Calculated properties

crystal & symmetry & functional & remark & total magnetic moment per atom [μB per atom] \\
\hline
AcMg4P3Te & P3m1, #156 & r²SCANh & - & 0.0 \\
TaIrBe & P-62m, #189 & r2SCAN & - & 0.0 \\
Rb4Co3I12 & R-3m, #166 & r²SCAN+U+rVV10 & the magnetic order is undecided & 0.0 \\
PbFe2O4 & R3 & r²SCAN+U & - & 0.0 \\
Ba3Sb2B2Se8 & C2/m, #12 & r²SCAN+rVV10 & - & 0.0 \\
Li2FeSiO4 & I-42m, #121 & r²SCAN+U & - & 0.0 \\
CsCa2Au2 & I4/mmm, #139 & PBE & - & 0.0 \\
EuSb2O4I & P4/mmm, #123 & r2SCAN & the magnetic order is undecided & 0.0 \\
BaRh2Bi2 & I4/mmm & r²SCAN+rVV10 & the magnetic order is undecided & 0.2 \\
BaYFe4O8 & P1 & r²SCAN+U & the magnetic order is undecided & 0.0 \\
CsCuTe4 & Cmcm, #63 & PBE & - & 0.0 \\
Fe3O4F & Cc, #9 & r²SCAN+U & - & 0.0 \\